According to ωB97M-V/SMD//B3LYP-D4, the third transition state in the aqueous cleavage of the Si-O bond of Si(OH)3-OC(O)CH3 (a cluster model of deposited SiO2) by HF (3 further explicit waters, etchant at 1 mol/L, associative path; at this point: Si-O breaks and H transfer) has a Si–O(leaving group) Wiberg bond index of 0.39, a charge of the central Si in Knizia's intrinsic atomic orbital scheme of 1.94 e and an IAO charge on the leaving O of -0.63 e.
According to ωB97M-V/SMD//B3LYP-D4, the first intermediate in the aqueous cleavage of the Si-O bond of Si(OH)3-OH by H3PO4 (2 further explicit waters, etchant at 1 mol/L, associative path; at this point: adduct) has a Si–O(leaving group) Wiberg bond index of 0.65, a charge of the central Si in Knizia's intrinsic atomic orbital scheme of 1.89 e and an IAO charge on the leaving O of -0.87 e.
According to ωB97M-V/SMD//B3LYP-D4, the second intermediate in the aqueous cleavage of the Si-O bond of SiF3-OHf(OH)3 (a cluster model of a silicate of Hf) by HF (3 further explicit waters, etchant at 1 mol/L, associative path; at this point: adduct) has a Si–O(leaving group) Wiberg bond index of 0.63, a charge of the central Si in Knizia's intrinsic atomic orbital scheme of 2.06 e and an IAO charge on the leaving O of -0.83 e.
According to ωB97M-V/SMD//B3LYP-D4, the TS1 structure on the aqueous-phase pathway for Si–O scission of Si(OH)2F-OSiH3 (a molecular model of SiO2) by the HF2⁻ anion (2 further explicit waters, etchant at 1 mol/L, associative path; at this point: Si-F forms) has a Si–O(leaving group) Wiberg bond index of 0.70, a charge of the central Si in Knizia's intrinsic atomic orbital scheme of 1.96 e, an IAO charge on the leaving O of -1.02 e and a Wiberg bond order of the Si–F bond being formed of 0.21.
According to ωB97M-V/SMD//B3LYP-D4, the second intermediate in the aqueous cleavage of the Si-O bond of Si(OSiH3)(OH)2-OSiH3 (a cluster model of SiO2) by HF2⁻ (4 further explicit waters, etchant at 1 mol/L, associative path; at this point: adduct) has a Si–O(leaving group) Wiberg bond index of 0.41, a charge of the central Si in Knizia's intrinsic atomic orbital scheme of 1.91 e, an IAO charge on the leaving O of -0.89 e and a bond order (Wiberg) of the new Si–F linkage of 0.50.
At the ωB97M-V/SMD//B3LYP-D4 level, the second transition state (TS2) in the mechanism by which H3PO4 cleaves the Si–O bond of Si(OH)3-OSi(OH)2F (a cluster representing SiO2) in water (3 further explicit waters, etchant at 1 mol/L, associative path; at this point: H transfer) shows a Si–O(leaving group) Wiberg bond index of 0.64, a charge of the central Si in Knizia's intrinsic atomic orbital scheme of 1.89 e and an IAO charge on the leaving O of -1.02 e.
At the ωB97M-V/SMD//B3LYP-D4 level, the first transition state in the aqueous cleavage of the Si-O bond of Si(OH)3-OC(O)CH3 (a cluster model of deposited SiO2) by HF with H3O⁺ (3 further explicit waters, etchant at 1 mol/L, its parts already together, associative path; at this point: Si-F forms and H transfer) shows a Si–O(leaving group) Wiberg bond index of 0.58, a charge of the central Si in Knizia's intrinsic atomic orbital scheme of 1.93 e, an IAO charge on the leaving O of -0.68 e and a Wiberg bond order of the Si–F bond being formed of 0.18.
According to ωB97M-V/SMD//B3LYP-D4, the intermediate in the aqueous cleavage of the Si-O bond of Si(C2H5)(CH3)2-OSiH3 (a cluster model of a silylated oxide or low-k film) by OH⁻ (3 further explicit waters, etchant at 1 mol/L, associative path; at this point: adduct) has a Si–O(leaving group) Wiberg bond index of 0.47, a charge of the central Si in Knizia's intrinsic atomic orbital scheme of 1.51 e and an IAO charge on the leaving O of -1.05 e.
According to ωB97M-V/SMD//B3LYP-D4, the first transition state in the aqueous cleavage of the Si-O bond of Si(OH)3-OB(OH)3⁻ (a cluster model of borosilicate glass) by HF2⁻ with NH4⁺ (3 further explicit waters, etchant at 1 mol/L, its parts already together, associative path; at this point: Si-F forms) has a Si–O(leaving group) Wiberg bond index of 0.74, a charge of the central Si in Knizia's intrinsic atomic orbital scheme of 1.91 e, an IAO charge on the leaving O of -0.90 e and a Wiberg bond order of the Si–F bond being formed of 0.20.
According to ωB97M-V/SMD//B3LYP-D4, intermediate IM2 in the Si-O bond-breaking reaction of H2F3⁻(aq) with the SiO2 model cluster Si(OSiH3)(OH)F-OSiH3 (3 further explicit waters, etchant at 1 mol/L, associative path; at this point: adduct) has a Si–O(leaving group) Wiberg bond index of 0.38, a charge of the central Si in Knizia's intrinsic atomic orbital scheme of 1.97 e and an IAO charge on the leaving O of -0.85 e.
According to ωB97M-V/SMD//B3LYP-D4, the transition state of the first step in aqueous-phase Si-O cleavage of the SiGe model compound SiH(GeH3)2-OH by HF plus H3O⁺ (3 further explicit waters, etchant at 1 mol/L, its parts already together, associative path; at this point: Si-F forms and 3 H transfers) has a Si–O(leaving group) Wiberg bond index of 0.52, a charge of the central Si in Knizia's intrinsic atomic orbital scheme of 0.68 e, an IAO charge on the leaving O of -0.73 e and a Wiberg bond order of the Si–F bond being formed of 0.14.
According to ωB97M-V/SMD//B3LYP-D4, the third transition state of the Si-O bond rupture mechanism in the wet etching of SiO2 by aqueous HF2⁻ (cluster model Si(OH)2F-OSiH3) (4 further explicit waters, etchant at 1 mol/L, associative path; at this point: Si-O breaks) has a Si–O(leaving group) Wiberg bond index of 0.24, a charge of the central Si in Knizia's intrinsic atomic orbital scheme of 1.98 e and an IAO charge on the leaving O of -0.88 e.
According to ωB97M-V/SMD//B3LYP-D4, the TS1 structure on the aqueous-phase pathway for Si–O scission of Si(OSiH3)F2-OSiH3 (a molecular model of SiO2) by the OH⁻ anion (2 further explicit waters, etchant at 1 mol/L, associative path; at this point: Si-O forms and H transfer) has a Si–O(leaving group) Wiberg bond index of 0.76, a charge of the central Si in Knizia's intrinsic atomic orbital scheme of 2.03 e, an IAO charge on the leaving O of -1.01 e and a Wiberg bond order of the Si–O bond being formed of 0.14.
At the ωB97M-V/SMD//B3LYP-D4 level, the third transition state in the aqueous cleavage of the Si-O bond of Si(OSiH3)2(CH3)-OSiH3 (a cluster model of a low-k organosilicate) by water (helped by F⁻) (3 further explicit waters, etchant at 1 mol/L, associative path; at this point: Si-O breaks and H transfer) shows a Si–O(leaving group) Wiberg bond index of 0.31, a charge of the central Si in Knizia's intrinsic atomic orbital scheme of 1.76 e and an IAO charge on the leaving O of -0.92 e.
At the ωB97M-V/SMD//B3LYP-D4 level, the intermediate in the aqueous cleavage of the Si-O bond of SiH2(GeH3)-OH (a cluster model of SiGe) by OH⁻ (3 further explicit waters, etchant at 1 mol/L, associative path; at this point: adduct) shows a Si–O(leaving group) Wiberg bond index of 0.68, a charge of the central Si in Knizia's intrinsic atomic orbital scheme of 1.12 e and an IAO charge on the leaving O of -0.88 e.
According to ωB97M-V/SMD//B3LYP-D4, the second transition state in the aqueous cleavage of the Si-O bond of Si(OH)3-OB(OH)3⁻ (a cluster model of borosilicate glass) by H3PO4 with H3O⁺ (3 further explicit waters, etchant at 1 mol/L, its parts already together, associative path; at this point: H transfer) has a Si–O(leaving group) Wiberg bond index of 0.59, a charge of the central Si in Knizia's intrinsic atomic orbital scheme of 1.88 e and an IAO charge on the leaving O of -0.80 e.
According to ωB97M-V/SMD//B3LYP-D4, the first transition state in the aqueous cleavage of the Si-O bond of Si(CH3)(OH)2-OSiH3 (a cluster model of a low-k organosilicate) by acid hydrolysis with H3O⁺ (no further explicit waters, etchant at 1 mol/L, associative path; at this point: Si-O forms) has a Si–O(leaving group) Wiberg bond index of 0.46, a charge of the central Si in Knizia's intrinsic atomic orbital scheme of 1.84 e, an IAO charge on the leaving O of -0.80 e and a Wiberg bond order of the Si–O bond being formed of 0.08.
At the ωB97M-V/SMD//B3LYP-D4 level, the intermediate in the aqueous cleavage of the Si-O bond of Si(CH2OH)(OH)2-OSiH3 (a cluster model of a low-k film or a silane's monolayer) by water (helped by H3PO4) (3 further explicit waters, etchant at 1 mol/L, associative path; at this point: adduct) shows a Si–O(leaving group) Wiberg bond index of 0.50, a charge of the central Si in Knizia's intrinsic atomic orbital scheme of 1.75 e and an IAO charge on the leaving O of -1.01 e.
At the ωB97M-V/SMD//B3LYP-D4 level, the first intermediate in the cleavage of the Si–O bond of the SiO2 cluster model SiF3-OSi(OH)3 by OH⁻ in water (1 further explicit water, etchant at 1 mol/L, associative path; at this point: adduct) shows a Si–O(leaving group) Wiberg bond index of 0.67, a charge of the central Si in Knizia's intrinsic atomic orbital scheme of 2.00 e and an IAO charge on the leaving O of -1.03 e.
According to ωB97M-V/SMD//B3LYP-D4, the third transition state in the aqueous cleavage of the Si-O bond of SiF3-OAl(OH)3⁻ (a cluster model of a silicate of Al) by OH⁻ (3 further explicit waters, etchant at 1 mol/L, associative path; at this point: 2 H transfers) (remark: continuum solvation is poor at so high a charge) has a Si–O(leaving group) Wiberg bond index of 0.50, a charge of the central Si in Knizia's intrinsic atomic orbital scheme of 2.00 e and an IAO charge on the leaving O of -0.91 e.
According to ωB97M-V/SMD//B3LYP-D4, the third transition state in the aqueous cleavage of the Si-O bond of Si(OH)3-OC2H5 (a cluster model of deposited SiO2) by water (helped by H3PO4) (3 further explicit waters, etchant at 1 mol/L, associative path; at this point: Si-O breaks) has a Si–O(leaving group) Wiberg bond index of 0.22, a charge of the central Si in Knizia's intrinsic atomic orbital scheme of 1.90 e and an IAO charge on the leaving O of -0.58 e.
At the ωB97M-V/SMD//B3LYP-D4 level, the transition state of the first step in aqueous-phase Si-O cleavage of the SiGe model compound Si(GeH3)3-OH by HF plus H3O⁺ (3 further explicit waters, etchant at 1 mol/L, its parts already together, associative path; at this point: Si-F forms and H transfer) shows a Si–O(leaving group) Wiberg bond index of 0.50, a charge of the central Si in Knizia's intrinsic atomic orbital scheme of 0.54 e, an IAO charge on the leaving O of -0.72 e and a Wiberg bond order of the Si–F bond being formed of 0.16.
At the ωB97M-V/SMD//B3LYP-D4 level, the first transition state in the aqueous cleavage of the Si-O bond of Si(OSiH3)2(O⁻)-OSiH3 (a cluster model of SiO2 in an alkali) by water (3 further explicit waters, in pure water, associative path; at this point: Si-O forms and H transfer) shows a Si–O(leaving group) Wiberg bond index of 0.64, a charge of the central Si in Knizia's intrinsic atomic orbital scheme of 1.90 e, an IAO charge on the leaving O of -1.03 e and a Wiberg bond order of the Si–O bond being formed of 0.19.
At the ωB97M-V/SMD//B3LYP-D4 level, the first transition state in the aqueous cleavage of the Si-O bond of Si(CH3)F2-OSiH3 (a cluster model of a low-k organosilicate) by HF with H3O⁺ (3 further explicit waters, etchant at 1 mol/L, its parts already together, associative path; at this point: Si-F forms and H transfer) shows a Si–O(leaving group) Wiberg bond index of 0.70, a charge of the central Si in Knizia's intrinsic atomic orbital scheme of 1.90 e, an IAO charge on the leaving O of -0.99 e and a Wiberg bond order of the Si–F bond being formed of 0.20.
At the ωB97M-V/SMD//B3LYP-D4 level, the second transition state in the aqueous cleavage of the Si-O bond of Si(OH)3-OH by water (1 further explicit water, in pure water, associative path; at this point: Si-O breaks and 2 H transfers) shows a Si–O(leaving group) Wiberg bond index of 0.53, a charge of the central Si in Knizia's intrinsic atomic orbital scheme of 1.88 e and an IAO charge on the leaving O of -0.90 e.